DFT results

According to PBE, an isolated sheet of Pt1 S1 Se3 Zr1 (remark: doubtful) has an EA of 4.8 eV.
At the PBE level, an isolated sheet of Cu1 I1 (+3% uniaxial strain in its plane, at right angles to a shortest lattice vector) shows an EA of 2.7 eV.
At the HSE06 level, an isolated sheet of In1 S1 shows an EA of 4.0 eV.
At the r²SCAN level, an isolated sheet of Pd1 Pt1 S4 (-1.5% biaxial strain in its plane) shows an EA of 5.2 eV.
According to PBEsol, a sheet of In2GaTe3 (on the lattice of In2GaSe3) has an EA of 3.8 eV.
At the PBE level, a sheet of GaSbSe2Te (+1.5% biaxial strain in its plane) (remark: doubtful) shows an EA of 5.2 eV.
According to r²SCAN, an isolated sheet of Bi1 Sc1 Se1 Te2 (+1.2% uniaxial strain along a shortest lattice vector) has an EA of 4.7 eV.
According to PBEsol, an isolated sheet of Pt1 Se2 has an EA of 4.4 eV.
At the LDA level, an isolated sheet of Al2 Ga1 In3 O6 (remark: doubtful) shows an EA of 4.6 eV.
According to HSE06@PBE, an isolated sheet of Mg1 O3 Sn2 (+4% uniaxial strain along a shortest lattice vector, other dimensions held) has an EA of 2.3 eV.
According to WC, an isolated sheet of Cd1 O4 Sn3 (remark: doubtful) has an EA of 3.0 eV.
At the r²SCAN+D3(BJ) level, an isolated sheet of Bi1 Sb1 Se3 (+2% uniaxial strain along a shortest lattice vector, other dimensions held) (remark: doubtful) shows an EA of 5.2 eV.
At the r²SCAN level, an isolated sheet of S1 Se3 Sn1 Zr1 shows an EA of 6.1 eV.
At the HSE06 level, an isolated sheet of S4 Se2 W3 (remark: doubtful) shows an EA of 3.2 eV.
At the PBEsol level, an isolated sheet of As2 S1 Te2 (remark: doubtful) shows an EA of 5.1 eV.
According to rev-vdW-DF2, a sheet of GeSb2Se4 (+0.75% biaxial strain in its plane) (remark: doubtful) has an EA of 5.1 eV.
According to LDA, an isolated sheet of Br1 Cu1 has an EA of 3.3 eV.
At the HSEsol level, an isolated sheet of Mo2 S1 Se3 (+2% uniaxial strain in its plane, at right angles to a shortest lattice vector, other dimensions held) (remark: doubtful) shows an EA of 3.8 eV.
According to LDA, an isolated sheet of Ge1 Sb4 Sn1 Te8 has an EA of 4.2 eV.
At the PBE0@PBE level, an isolated sheet of S8 Sn3 Zr1 (+1.5% uniaxial strain in its plane, at right angles to a shortest lattice vector) shows an EA of 5.3 eV.
At the AM05 level, an isolated sheet of Al1 Cl1 O1 shows an EA of 1.5 eV.
According to PBEsol, an isolated sheet of Bi2 S3 (on the lattice of Bi2Se3) has an EA of 5.7 eV.
At the r²SCAN+D3(BJ) level, an isolated sheet of S2 Se2 Si1 Sn1 (+3% biaxial strain in its plane) (remark: doubtful) shows an EA of 6.0 eV.
According to PBE+D3(BJ), an isolated sheet of Ga1 In1 S1 Se1 has an EA of 4.5 eV.